Within GGA-PBEsol, the (010) face of CuBSe2 in No. 33 (film thickness 11.0 Å) is found to have a surface energy of 0.31 J/m2.

Within HSE, the (101) surface of CaMg5Y4 in P4/mmm (11.1 Å film) (remark: doubtful: it includes the strain energy of another functional's geometry) is found to have a surface energy of 0.99 J/m2.

Within PET-OMat-S (machine-learned potential), the (100) face of EuFeO3 in No. 62 (film thickness 8.0 Å) (remark: not the ground state) is found to have a surface energy of 0.88 J/m2.

The (110) surface of NbRhAu in I4mm (7.1 Å film) was studied in HSE (remark: doubtful: it includes the strain energy of another functional's geometry), where its surface energy equals 1.67 J/m2.

The (001) face of NaAlSe2 in No. 12 (film thickness 16.9 Å) was studied in optB88-vdW (remark: doubtful: it includes the strain energy of another functional's geometry), where its surface energy equals 0.51 J/m2.

The (10-10) face of PdRhSe3 in No. 148 (film thickness 5.5 Å) was studied in GGA-PBEsol, where its surface energy equals 0.80 J/m2.

The (100) face of ScHfIr2 in No. 139 (film thickness 4.4 Å) was studied in r²SCAN, where its surface energy equals 1.85 J/m2.

The (001) surface of Pd4Ag in Immm (13.8 Å film) was studied in r²SCAN, where its surface energy equals 1.82 J/m2.

The (010) face of SrMg2CrN4 in No. 31 (film thickness 11.2 Å) was studied in r²SCAN, where its surface energy equals 1.15 J/m2.

The (001) face of CaLaCuTe3 in No. 11 (film thickness 9.6 Å) was studied in LDA+U (remark: doubtful: it includes the strain energy of another functional's geometry), where its surface energy equals 0.35 J/m2.

The (100) face of Zr4RhGa in No. 97 (film thickness 16.6 Å) was studied in PET-OMat-S (machine-learned potential), where its surface energy equals 1.66 J/m2.

Within GGA-PBEsol, the (100) face of Ba2CuN2 in No. 139 (film thickness 4.0 Å) is found to have a surface energy of 0.60 J/m2.